MgV<sub>2</sub>Se<sub>3</sub> in P6<sub>3</sub>/mmc; r2SCAN+rVV10; B<sub>0</sub> 81 GPa
Ca2CoH4 in I4/mmm; r²SCAN; maximum atomic magnetic moment μ<sub>max</sub> 1.19 μ_B; magnetic polarization J 0.00 T; absolute DOS spin polarization at E<sub>F</sub> 0.00 %; FM stabilisation energy against the most favourable competing order -159.9 meV per magnetic atom